Simulation summary

We ran r2SCAN+rVV10 on TmMgInBr6 (space group P-31c) and found that its enthalpy of formation is -1.65 eV/atom. We ran r2SCAN+rVV10 on triclinic C₁₀H₁₃NO₄ (space group P1̄) and found that its enthalpy of formation is -0.35 eV/atom. When hexagonal La₂Rh₆As₃ (space group P6̄2m) is calculated with r2SCAN, the enthalpy of formation is -0.82 eV/atom. We ran r2SCAN on monoclinic Ba₂CuIn₃ (space group Cm) and found that its enthalpy of formation is -0.43 eV/atom. When cubic VNi₇ (space group Fm3̄m) is calculated with r2SCAN, the enthalpy of formation is -0.05 eV/atom. When orthorhombic Ba₃FeF₉ (space group Pnma) is calculated with r2SCAN+U, the enthalpy of formation is -3.74 eV/atom. When rhombohedral RbK₂Au₃Sb₂ (space group R3̄m) is calculated with r2SCAN+rVV10, the enthalpy of formation is -0.52 eV/atom. We ran r2SCAN on TaRh5Zn4 (space group P4/mmm) and found that its enthalpy of formation is -0.51 eV/atom.